Simulation summary

a vacancy of W beside an adatom of H in free-standing monolayer 2H-WSe2 / rev-vdW-DF2 / most stable charge with Fermi level in mid gap: 0.00 e
gaseous YCl2⁺, singlet, cation of: yttrium dichloride / ωB97X-D3(BJ) / Hirshfeld charge on the Y atom: 1.31 e / Hirshfeld charge on each Cl atom: -0.15 e
amorphous indium-zinc oxide (1:1 In:Zn), In atom (bonded to 6 O; 2.63 Å from the defect) at interstitial H (charge +1; as a hydroxyl; nearest metals In at 2.5 Å, In at 2.6 Å, In at 2.9 Å, In at 3.2 Å and Zn at 3.2 Å) / r2SCAN (remark: not checked against measurements; a learned potential made the glass; includes a lasting rearrangement of the glass; without the cell's charged background, about 0.2 eV higher per unit of positive charge; with the core hole its sign may differ) / initial-state In 1s binding-energy shift (relative to its element's mean in the defect-free film): -0.27 eV / initial-state In 1s binding-energy shift (relative to the same atom without the defect): 0.10 eV
Te(iPr)2 adsorbed on bare Cu(111), molecular adsorbate, areal density 0.67 nm⁻² / rev-vdW-DF2 (remark: the same calculation in r2SCAN+rVV10 missed its lab check) / adsorption energy (negative if bound): -1.45 eV
native oxide of Co metal (wurtzite CoO(0001) model, 5.7 bridging OH groups per nm²), HfCl4 adsorbed on a full inhibitor layer of aniline (bound by aniline + OH* → C6H6N* + H2O; 3.6 per nm²), A = 1.40 nm² per cell / transition-state theory on rev-vdW-DF2//r²SCAN+rVV10 (remark: not checked against measurements; this method nearly closes the oxide's gap; with estimated vibrations) / Arrhenius activation energy of molecular desorption (250 °C): 2.25 eV / log10 of the rate constant of molecular desorption in s⁻¹ (150 °C): -8.9 / log10 of the rate constant of molecular desorption in s⁻¹ (250 °C): -3.8 / log10 of the rate constant of molecular desorption in s⁻¹ (350 °C): -0.3
4H-SiC, V_Si-mediated Sn_Si diffusion, path: the lowest for long-range travel within one plane, charge -2 / PBEsol (remark: a rival form or path lies close; the supercell may bias an open shell's anisotropy; not checked against measurements) / slope of the migration barrier with tensile biaxial strain in the (001) plane: 43 meV/% / slope of the migration barrier with tensile strain under uniaxial stress along [100] (minimum over orientations): -73 meV/% / slope of the migration barrier with tensile strain under uniaxial stress along [100] (maximum over orientations): 174 meV/%
Pd_Mo in free-standing monolayer 2H-MoTe2 / HSE06 / most stable charge with Fermi level in mid gap: 0.00 e / highest stable charge: 1 e / lowest stable charge: -1 e
Hf0.5Zr0.5O2:Ti (6.25 cat%) in the monoclinic P21/c phase, epitaxially strained to the (111) plane of the polar phase at 0% biaxial strain, in its own lowest-energy orientation, single Hf15Zr15Ti2O64 SQS / LDA (remark: not checked against measurements; the monoclinic phase is strongly distorted) / energy relative to the polar Pca21 film: 45.0 meV per formula unit
Si-terminated CoSi2(111) slab with one Ti atom substituted for Si in its uppermost atomic plane, off-site relaxation of Ti / r²SCAN+rVV10 on rescaled rev-vdW-DF2 geometries (remark: the same calculation in rev-vdW-DF2 missed its lab check on pure metals; the thin clean slab is slightly more stable with its upper planes slid) / substitution energy (Ti taken from solid Ti, Si returned to solid Si): -0.09 eV / segregation energy (from the like site 6.1 Å deep, negative if this site is favored): -0.05 eV
amorphous InGaZnO4 (a-InGaZnO4), O atom (neighbours Zn at 1.92 Å (which has 5 O), Zn at 2.00 Å (4 O), In at 2.09 Å (6 O), In at 2.51 Å (6 O); 2.52 Å from the defect) at interstitial H (charge 0; as H on metal; nearest metals Zn at 1.7 Å, In at 2.1 Å, In at 2.7 Å, In at 3.1 Å and Ga at 3.3 Å) / r2SCAN (remark: a learned potential made the glass; the structure isn't a minimum in HSE06; this form is never the stable one in HSE06) / isotropic ¹⁷O hyperfine coupling: -31.7 MHz / principal ¹⁷O hyperfine value (smallest in size): -14.6 MHz / principal ¹⁷O hyperfine value (middle in size): -14.7 MHz / principal ¹⁷O hyperfine value (largest in size): -65.9 MHz
amorphous SiC:H dielectric whose H atomic fraction is 42% (represented by Si40C44H60), one Ne atom, at the bottleneck found in one amorphous cell, encircled by 11 Si and 11 C atoms, centered 1.62 Å from the closest unperturbed network atom, Ne and H making the closest contact at 2.01 Å / r²SCAN on r²SCAN+rVV10 geometries (remark: not checked against measurements; the glass is a bond-switching model) / barrier to permeation (highest point of the easiest path through the glass, relative to the free gas): 0.96 eV / barrier to diffusion (highest point of the easiest path through the glass, relative to the lowest site): 0.97 eV
anatase TiO2 with 1 B for Ti and 1 Ta for Ti in 8 formula units, lowest arrangement found, stress-free, space group P1 / r²SCAN+rVV10 (remark: not checked against measurements) / largest displacement of O from its ideal site: 0.45 Å
the aqueous cleavage of the Si-C bond of Si(OH)3-CH=CH2 (a cluster model of a low-k film, as made or after a plasma) by OH⁻, 3 further explicit waters, etchant at 1 mol/L, associative path / DLPNO-CCSD(T)/CBS//B3LYP-D4 plus ωB97M-V/SMD solvation (remark: this method missed its lab check) / Gibbs energy of the reactant complex relative to the separated reactants (25 °C): -7.9 kJ/mol / Gibbs energy of the first transition state relative to the separated reactants (Si-O forms, 25 °C): 51.0 kJ/mol / Gibbs energy of the intermediate relative to the separated reactants (adduct, 25 °C): 26.8 kJ/mol / Gibbs energy of the second transition state relative to the separated reactants (Si-C breaks and H transfer, 25 °C): 103.5 kJ/mol / Gibbs energy of the product complex relative to the separated reactants (25 °C): -100.9 kJ/mol
Si0.5Ge0.5(100)-(2×1), with one H on each dimer atom, after adsorbing 3.3 HF per nm², surface area of 1.23 nm² per cell / rev-vdW-DF2//r²SCAN+rVV10 (remark: a rebuilt layer, which a real surface needn't reach; one random arrangement of the alloy; r2SCAN+rVV10 missed its lab check on level shifts) / shift of the vacuum level from the unmodified surface (against the potential deep in the slab): 0.39 eV
Al2Lu [Fd-3m], complex of one Al atom on an Lu site and one Lu vacancy / r2SCAN (remark: not checked against measurements) / migration volume: 2.5 Å³ / Vineyard attempt frequency: 20 THz / magnitude of the saddle's imaginary frequency: 3.4 THz
dissociation step [Ru(OH)3(H2O)3]⁺ = [Ru(OH)4(H2O)2] + H⁺ (aqueous) / PBE0-D3(BJ)/SMD//B3LYP-D4 with no outer waters and a literature proton hydration energy (remark: the same calculation in ωB97M-V/SMD missed its lab check; the method's mean absolute error on like measurements is 4.1 log units) / pKa at 25 °C: 2.7
clean ruthenium (0001) surface, inhibitor layer of 1-hexyne (bound by BuCCH → C6H9* + ½ H2), A = 1.57 nm² per cell / rev-vdW-DF2//r²SCAN+rVV10 (remark: r2SCAN+rVV10 missed its lab check on layers' densities and losses) / reaction energy per added molecule (from 0 to 0.6 per nm²): -2.88 eV / reaction energy per added molecule (from 0.6 to 1.3 per nm²): -2.84 eV / reaction energy per added molecule (from 1.3 to 1.9 per nm²): -2.84 eV / reaction energy per added molecule (from 1.9 to 2.5 per nm²): -2.76 eV / reaction energy per added molecule (from 2.5 to 3.8 per nm²): -2.27 eV / reaction energy per added molecule (from 3.8 to 4.4 per nm²): -2.56 eV
amorphous SiO2 with 4.1 OH per 100 Å² of surface, tetrakis(ethylmethylamido)hafnium adsorbed on a full inhibitor layer of (dimethylamino)trimethylsilane (bound by SiMe3(NMe2) + H* → SiC3H9* + C2H7N; 2.8 per nm²), less one molecule per cell,, 1.45 nm² supercell, gas pressure 10 Pa / transition-state theory on ωB97M-V//r²SCAN+rVV10 (remark: not checked against measurements; one patch of a glass that a learned potential made; the slab has a lower form; with estimated vibrations) / log10 of the equilibrium fractional coverage by the intact molecule, ignoring reactions (250 °C): -8.5
O vacancy plus 2 H near the a-SiO2/a-InGaZnO4 heterointerface, model 2, 0.5 Å into the a-InGaZnO4 from interface 1 / TASK (remark: one site in one model; shallow levels aren't counted; the passivant doesn't stay bonded at the defect; a nearby site is lower; a lower state of another sort isn't counted; includes a wider rearrangement of the stack) / stable charge with the Fermi level at the VBM of amorphous InGaZnO4: 4 e / stable charge with the Fermi level at the CBM of amorphous InGaZnO4: 0.00 e
beta-Si3N4 [P63/m], zirconium at the silicon position (Zr_Si), charge -1, spin 1/2, about Cs symmetry, nucleus: Zr with 5 N at 2.02 to 2.70 Å, part of the defect and with the most spin / r²SCAN on HSE06 geometries (remark: not checked against measurements) / quadrupole coupling eQVzz/h of ⁹¹Zr: -40.9 MHz
gas-phase reaction IrCp(CO)(N2) → IrCp(N2) + CO / r²SCAN-D4//PBE0-D3(BJ) (remark: not checked against measurements) / bond dissociation enthalpy at 298 K: 284.2 kJ/mol
bare Mo(110), reaction Mo(cht)(CO)3 → Mo(cht)(CO)2* + CO* (Mo(cht)(CO)3 = tricarbonyl(cycloheptatriene)molybdenum) at a full inhibitor layer of pyridine (bound by pyridine → C5H4N* + ½ H2; 4.6 per nm²), 1.54 nm² cell / optB88-vdW//r²SCAN+rVV10 (remark: not checked against measurements; a spectator ligand has slipped on or left its metal; the inhibitors move aside, over an unknown barrier) / reaction energy (from the separated reactants to the adsorbed products): -0.50 eV
reaction CpH* → (Cp)* + H* on Ru/Si-terminated CsCl-type RuSi(110) / RPBE//rev-vdW-DF2 (remark: not checked against measurements) / reaction energy (each species adsorbed separately): 0.39 eV
MgO [Fm-3m], vacancy of Mg, charge 0, spin 1, about D4h symmetry, nucleus: O with 6 Mg at 2.08 to 2.15 Å, 2.94 Å from the atom with the most spin, mean of 8 alike / HSE06 (remark: HSE06, which gave the structure, may spread the hole too far) / isotropic ¹⁷O hyperfine coupling a: -1.09 MHz / axial ¹⁷O hyperfine coupling b (A∥ = a + 2b): -2.49 MHz / quadrupole coupling eQVzz/h of ¹⁷O: -0.69 MHz / field-gradient asymmetry η: 0.64 / net spin on the atom (in its Voronoi cell): 0.027 electrons / net s spin on the atom (in its PAW sphere): 0.001 electrons